Calculated properties

Compound; Case; Functional; Remark; Fermi-referenced Mo 3d5/2 XPS binding energy calibrated to a single measured peak [eV]; EB(Mo 3d5/2) − EB(substrate Mo 3d5/2) [eV]
bare Mo(110); "surface Mo atom (bonded to H and 10 Mo; level with the adsorbate-free surface's top heavy atom; one of 3 alike) beside the adsorbed product of the step OH* → O* + H* (earlier: OH is adsorbed alone), coverage 0.89 per nm²"; RPBE ΔSCF on r2SCAN+rVV10 geometries; the product may have lower forms; 227.66; -0.24